DFT (r2SCAN) run on lanthanum scandium phosphide La3ScP5 [#193] finished: interband imaginary permittivity ε″ at 0.5 eV = 30, interband imaginary permittivity ε″ at 0.75 eV = 11, interband imaginary permittivity ε″ at 1 eV = 5.6, interband imaginary permittivity ε″ at 1.25 eV = 6.0, interband imaginary permittivity ε″ at 1.5 eV = 5.8, interband imaginary permittivity ε″ at 2 eV = 9.4
r2SCAN+rVV10 run on C12H23Al2NO [#2] finished: volume per atom = 9.0 Å³/atom
DFT (r2SCAN) run on Co25Al4 [I-43m] finished: Co–Co nearest-neighbor distance = 2.27 angstrom, dNN(Co–Al) = 2.50 angstrom
DFT (r2SCAN) run on ordered Ga0.125Al0.875 [#225] finished: interband imaginary permittivity ε″ at 3 eV = 7.0, interband imaginary permittivity ε″ at 5 eV = 1.3
DFT (r2SCAN) run on Y2Au3Sn [Pmm2] finished: CIELAB lightness L* = 76, a* (CIELAB colour) = 3, CIELAB b* = 7, C* value in CIELAB color space = 8
DFT (r2SCAN) run on Mg2TiO4 [C2] finished: electron density-of-states effective mass = 6.5 m0, NC (300 K) = 4.1e+20 per cm³, E_CB2 − E_CB1 = 0.01 eV, effective mass of a hole (m*h) = 9.2 m0, valence-band density-of-states effective mass = 12 m0, Nv at 300 K = 1.1e+21 per cm³
r2SCAN + SOC run on hafnium vanadium fluoride HfVF6 [#225] finished: V orbital magnetic moment (spin quantization axis along c) = -0.033 μB, orbital contribution to the V magnetic moment with spins oriented along the a axis = -0.033 μB
DFT (r2SCAN) run on yttrium gold carbide Y3AuC [#62] finished: DOS at the Fermi level = 0.75 per eV per atom
r2SCAN+U run on calcium silver chromium fluoride CaAgCrF6 [#163] finished: bulk modulus B0 = 48 GPa
DFT (r2SCAN) run on HoCuAl [P-62m] finished: DOS at the Fermi level = 0.59 per eV per atom
hybrid DFT (HSE06) run on barium erbium manganese oxide BaErMn2O5 [#129] (remark: 4f levels left out) finished: calculated bandgap energy = 0.84 eV
DFT (r2SCAN) run on NbPt4Be3 [P4/mmm] finished: dNN(Pt–Be) = 2.42 angstrom, Nb–Nb nearest-neighbor distance = 2.80 angstrom